{"compound": "reaction Ru(acac)2(CO)2* → Ru(acac)(CO)2* + acac* on Ru(0001) precovered with 5.7 NH per nm²", "system": "1.59 nm² cell, acac: acetylacetonate", "method": "harmonic transition-state theory on rev-vdW-DF2", "remark": "this method missed its lab check on clean surfaces' barriers; any barrier to entering the layer is left out; DFT didn't follow the whole path; may be too fast, as any rise to the separated fragments isn't counted", "log10 of the reaction probability per collision from the gas (300 °C, if the layer doesn't block it)": 0.0}